Computed values

According to r2SCAN+rVV10, GaCl3 adsorbed on a full inhibitor layer of butanethiol (bound by BuSH → C4H9S* + ½ H2; 5.9 per nm²) on clean molybdenum (110) surface (simulation cell cross-section 1.54 nm²) has a shortest distance from the molecule's Ga to an inhibitor's H of 2.33 Å, a height of the precursor's Ga above the undisturbed layer's top heavy atom of 2.5 Å and a net Bader charge of the adsorbed molecule of -0.04 e.

According to LDA on PBEsol geometries, boron atoms inserted at random interstitial positions in Ru (elemental ruthenium) in P63/mmc (concentration of 12.0 per 100 host sites) has a density of states at the Fermi level of 0.81 states/(eV atom).

At the ωB97M-V//r2SCAN+rVV10 level, the etch step (*O)(*Si)(*SiH)SiF + HF(g) → (*O)(*SiH)SiF2 + *SiH (HF breaking the Si-Si back bond; O inserted in one of its back bonds) on (2×1)-reconstructed Si(100) carrying one H on every dimer atom (1.18 nm^2 surface supercell) (remark: r2SCAN+rVV10 missed its lab check on barriers) shows an activation barrier (from the adsorbed state) of 1.79 eV, a transition-state energy (relative to the separated reactants) of 1.40 eV and a reverse barrier of 2.98 eV.

According to HSE06-D3(BJ)//r2SCAN+rVV10 with a ωB97M-V cluster correction, the etch step (*O)2Si(OH)2 + H2O(g) + H2O(g) → (*O)Si(OH)3 + *OH + H2O(g) (H2O breaking the Si-O back bond, with a second H2O as the proton's relay) on SiO2(0001) (α-quartz, 9.7 geminal SiOH/nm²) (supercell cross-section 1.44 nm²) (remark: not checked against measurements; a better way to the gas may need less) has a desorption energy of the gaseous product of 0.59 eV.

At the LAK on r2SCAN geometries level, a Zn atom (bonded to 4 O and 1 H; to 4 O without the defect; 2.02 Å from the defect) at interstitial H (charge -1; as H on metal; nearest metals Zn at 1.6 Å, Zn at 2.0 Å, In at 2.7 Å, Ga at 2.8 Å and Zn at 3.1 Å) in melt-quenched amorphous InGaZnO4 (quench rate 270 K/ps) (remark: such values missed their lab check; a learned potential made the glass; usually not the lowest form at this charge; includes a lasting rearrangement of the glass) shows a quadrupole coupling C_Q of ⁶⁷Zn of -31.8 MHz.

At the transition-state theory on r2SCAN+rVV10 level, dimethylbis(methylcyclopentadienyl)hafnium adsorbed on a full inhibitor layer of (dimethylamino)trimethylsilane (bound by SiMe3(NMe2) + H* → SiC3H9* + C2H7N; 2.5 per nm²), less one molecule per cell, on amorphous HfO2 with 6.7 OH per nm² (1.19 nm² cell) (remark: not checked against measurements; one patch of a glass that a learned potential made; with estimated vibrations) shows a Arrhenius activation energy of molecular desorption (250 °C) of 0.94 eV, a log10 of the prefactor of molecular desorption in s⁻¹ (250 °C) of 18.4, a log10 of the rate constant of molecular desorption in s⁻¹ (150 °C) of 7.1, a log10 of the rate constant of molecular desorption in s⁻¹ (250 °C) of 9.3 and a log10 of the rate constant of molecular desorption in s⁻¹ (350 °C) of 10.7.

According to rev-vdW-DF2, hydrogen transfer from adsorbed CH3O to the Si-terminated (10-11) surface of hexagonal MoSi2 to form adsorbed HCHO (remark: the surface itself rearranges) has a C-H distance in the transition state (breaking bond) of 1.57 Å, a magnitude of the transition state's imaginary frequency (rigid slab) of 776 cm-1, a net Bader charge on the adsorbate in the transition state of -1.22 e and a zero-point correction to the forward barrier of -0.17 eV.

At the ωB97M-V//PBE0-D3(BJ) level, the gas-phase reaction AlH2(EtCp) → AlH + cyclo[C(CH2CH3)CHCH2CHCH] (remark: this method missed its lab check) shows a reaction enthalpy at 298 K of 201.1 kJ/mol.

According to HISS, an O vacancy with added NH near the interface of amorphous SiO2 on amorphous InGaZnO4 (z = 1.2 Å into amorphous InGaZnO4, with z = 0 at interface 2) (remark: one site in one model; the passivant doesn't stay bonded at the defect; the same calculation in HSE06 missed its lab check) has a transition level above valence band of amorphous InGaZnO4 (+2/0) of 1.57 eV.

At the BEEF-vdW on rescaled rev-vdW-DF2 geometries level, a stepped Rh(211) slab with one Zn-for-Rh substitution in its topmost atomic plane (remark: the same calculation in rev-vdW-DF2 missed its lab check on pure metals) shows a substitution energy (Zn taken from solid Zn, Rh returned to solid Rh) of -1.34 eV and a segregation energy (from the like site 4.5 Å deep, negative if this site is favored) of -0.93 eV.

At the transition-state theory on HSE06-D3(BJ)//r2SCAN+rVV10 level, HfCl4 adsorbed on a full inhibitor layer of 1,2,4-triazole (bound by triazole + NH2* → C2H2N3* + NH3; 3.4 per nm²) on a-Si3N4 slab terminated by NH2 (4.3 nm⁻²) and NH (4.3 nm⁻²) (simulation cell cross-section 1.16 nm²) (remark: not checked against measurements; one patch of a glass that a learned potential made; the slab has a lower form; with estimated vibrations) shows a Arrhenius activation energy of molecular desorption (250 °C) of 1.59 eV, a log10 of the rate constant of molecular desorption in s⁻¹ (150 °C) of -0.9, a log10 of the rate constant of molecular desorption in s⁻¹ (250 °C) of 2.7 and a log10 of the rate constant of molecular desorption in s⁻¹ (350 °C) of 5.2.

At the rev-vdW-DF2 level, the reaction SiI2CH2CHCH2* → CH2CHCH2* + SiI2* on Ni-terminated δ-Ni2Si(100) (axes b < a < c) (remark: not checked against measurements; a bond is so stretched that an adsorbate may be little more than its pieces) shows a reaction energy (each species adsorbed separately) of 0.18 eV.

At the RPBE on rescaled r2SCAN geometries level, an isolated 0.74 nm thick (111) slab of NiAl (nickel monoaluminide) in Pm-3m (9-atomic-layer slab, Al termination on both surfaces, ordered F overlayer adsorbed on the upper one at a coverage of 7.1 atoms/nm², 300 K, current ∥ [10-1]) (remark: not checked against measurements) shows a ballistic conductance per width of 8.78 G₀/nm, a ballistic conductance per cross-sectional area of 0.899 ×10¹⁵ S/m², a ratio to the bulk's ballistic conductance per area of 0.901, a ratio to the bulk's conductivity (at the same constant relaxation time) of 0.808 and a ratio to the clean film's ballistic conductance (along the same crystal direction) of 0.883.

At the PBEsol + Boltzmann transport with a constant relaxation time level, La3Nb2N6 in I4/mmm (r2SCAN-relaxed structure) (remark: the same calculation in r2SCAN missed its lab check on Hall coefficients for a constant mean free path; so anisotropic that a polycrystal's value can lie far from the mean) shows an ordinary weak-field Hall coefficient at 295 K (negative if electron-like) (field along a) of -5.53 ×10⁻¹⁰ m³/C, an ordinary weak-field Hall coefficient at 295 K (negative if electron-like) (field along c) of -11.6 ×10⁻¹⁰ m³/C and an ordinary weak-field Hall coefficient at 295 K (negative if electron-like) (averaged over directions) of -7.56 ×10⁻¹⁰ m³/C.

According to ωB97M-V/SMD//B3LYP-D4 with no outer waters, [Hg(C3H3O4)(OH)(H2O)2](aq) (distorted seesaw, singlet, ligand bound by 1 carboxyl O, protonated at carboxyl O; ligand, in any protonation state: malonate) has an intrinsic atomic orbital charge on Hg of 1.36 e, an intrinsic atomic orbital charge on the malonate ligand of -0.70 e, an intrinsic atomic orbital charge on the hydroxide ligand of -0.65 e, a mean intrinsic atomic orbital charge per water ligand of -0.01 e and an intrinsic atomic orbital charge on the most positive H of 0.434 e.

At the rev-vdW-DF2//r2SCAN+rVV10 level, MoOCl4 adsorbed on a full inhibitor layer of bis(dimethylamino)dimethylsilane (bound by SiMe2(NMe2)2 → SiC4H12N* + C2H6N*; 1.1 per nm²) on clean TiN(100) surface (simulation cell cross-section 1.78 nm²) (remark: not checked against measurements) shows a molecular adsorption energy (negative if bound) of -4.72 eV.